Simulation summary

At the DFT-PBEsol level, the (100) surface of Co2Pt [C2/m] (7.7 Å film) shows a D(E) averaged from about 0.2 eV below to about 0.2 eV above EF of 1.167 states/eV per atom, a spin polarisation in the vicinity of the Fermi level of -64.87 % and a largest atomic spin magnetic moment of 2.017 μB.
According to hybrid DFT (HSE06), the (101) surface plane of Sr₈Ca [I4/mmm] (10.6 Å film) has a computed Eg of 0.00 eV.
At the hybrid DFT (HSE06) level, the (001) surface plane of EuGa [C2/m] (5.2 Å film) shows a magnetic moment of 3.66 Bohr magnetons per atom.
According to hybrid DFT (HSE06), Cr replacing Si in Zr₂Si [I4/mcm] (1 in 8) has a substitutional energy of 5.14 eV.
According to r2SCAN+SOC, a neutral missing Zr atom (site 1 of 2) in Zr₄SnC₂Sb [P-6m2] (32-atom cell, from the pure elements) (remark: doubtful) has a formation energy E_f of 3.91 eV.
According to AM05, Mo replacing Pt in Cu3Au-type TiPt₃ (1 in 24) (remark: doubtful) has a D(E) averaged from about 0.4 eV below to about 0.4 eV above EF of 0.541 states/eV per atom.
According to hybrid DFT (HSE06), the (110) surface of MgTiZn2 [Fm-3m] (6.7 Å film) (remark: doubtful: it includes the strain energy of another functional's geometry) has a surface energy per unit area of 1.26 J m-2.
At the PET-OMat-S+D3(BJ) (machine-learned potential) level, neutral antisite K on the Rb sublattice in RbKMgH₄ [I4mm] (63-atom cell, from the pure elements) shows a formation energy E_f of -0.10 eV.